In4Te3 (Pnnm) by G0W0@r2SCAN, with spin-orbit coupling where it matters, averaged at 300 K, over all directions → ⟨m_e*⟩ (G₀W₀) 0.171 m0
monoclinic Ta₂ThO₇ (No. 12) by G0W0@r2SCAN, with spin-orbit coupling where it matters, averaged at 300 K, over all directions → ⟨m_e*⟩ (G₀W₀) 0.86 m0
orthorhombic VTaO₅ (No. 62) by G0W0@r2SCAN, with spin-orbit coupling where it matters, averaged at 300 K, over all directions → ⟨m_e*⟩ (G₀W₀) 0.81 m0
monoclinic Zn₂Si₂AsP₃ (No. 5) by G0W0@r2SCAN, with spin-orbit coupling where it matters, averaged at 300 K, over all directions → ⟨m_e*⟩ (G₀W₀) 0.385 m0